First-principles data

1. CuMgIn2Te4 (I-42m, No. 121): r2SCAN+rVV10 average net Bader charge per Cu atom 0.24 e, average net Bader charge per Mg atom 1.59 e, average net Bader charge per In atom 0.70 e, average net Bader charge per Te atom -0.81 e
2. ordered Zr0.5Ti0.5F3 (R-3m, No. 166): r2SCAN+U average net Bader charge per Zr atom 2.87 e, average net Bader charge per Ti atom 1.76 e, average net Bader charge per F atom -0.77 e
3. SrTi(PO4)2 (C2/m, No. 12): r2SCAN average net Bader charge per Sr atom 1.73 e, average net Bader charge per Ti atom 2.45 e, average net Bader charge per P atom 3.89 e, average net Bader charge per O atom -1.50 e
4. TiFeSb (F-43m, No. 216): r2SCAN average net Bader charge per Ti atom 1.26 e, average net Bader charge per Fe atom -0.57 e, average net Bader charge per Sb atom -0.69 e
5. YMgAgZn (F-43m, No. 216): r2SCAN average net Bader charge per Y atom 1.55 e, average net Bader charge per Mg atom 1.49 e, average net Bader charge per Ag atom -1.68 e, average net Bader charge per Zn atom -1.36 e
6. BaMo3(BO3)4 (C2, No. 5): r2SCAN+U average net Bader charge per Ba atom 1.64 e, average net Bader charge per Mo atom 2.19 e, average net Bader charge per B atom 2.42 e, average net Bader charge per O atom -1.49 e
7. Cu(BF4)2 (copper(II) tetrafluoroborate) (C2/m, No. 12): r2SCAN+U+rVV10 average net Bader charge per Cu atom 1.51 e, average net Bader charge per B atom 2.52 e, average net Bader charge per F atom -0.82 e
8. Zr2CoCu (P4/mmm, No. 123): r2SCAN average net Bader charge per Zr atom 1.32 e, average net Bader charge per Co atom -1.36 e, average net Bader charge per Cu atom -1.28 e
9. Y2PtAl3 (P6_3/mmc, No. 194): r2SCAN average net Bader charge per Y atom 1.48 e, average net Bader charge per Pt atom -3.45 e, average net Bader charge per Al atom 0.16 e
10. Mn2P (dimanganese phosphide) (P4/nmm, No. 129): r2SCAN average net Bader charge per Mn atom 0.64 e, average net Bader charge per P atom -1.27 e
11. LiCdPO4 (Pna2_1, No. 33): r2SCAN average net Bader charge per Li atom 0.91 e, average net Bader charge per Cd atom 1.43 e, average net Bader charge per P atom 3.85 e, average net Bader charge per O atom -1.55 e
12. Cu2C3N3H3I2 (Cmc2_1, No. 36): r2SCAN average net Bader charge per Cu atom 0.48 e, average net Bader charge per C atom 1.18 e, average net Bader charge per N atom -1.31 e, average net Bader charge per H atom 0.12 e, average net Bader charge per I atom -0.46 e
13. Tl2Zn3RuF12 (R-3m, No. 166): r2SCAN average net Bader charge per Tl atom 0.91 e, average net Bader charge per Zn atom 1.53 e, average net Bader charge per Ru atom 2.21 e, average net Bader charge per F atom -0.72 e
14. Zr5Sb (Cmmm, No. 65): r2SCAN average net Bader charge per Zr atom 0.33 e, average net Bader charge per Sb atom -1.66 e
15. CsLuW2O8 (P2/c, No. 13): r2SCAN average net Bader charge per Cs atom 0.92 e, average net Bader charge per Lu atom 2.28 e, average net Bader charge per W atom 3.04 e, average net Bader charge per O atom -1.16 e
16. ZrCoRhAl (F-43m, No. 216): r2SCAN average net Bader charge per Zr atom 1.59 e, average net Bader charge per Co atom -0.84 e, average net Bader charge per Rh atom -2.12 e, average net Bader charge per Al atom 1.37 e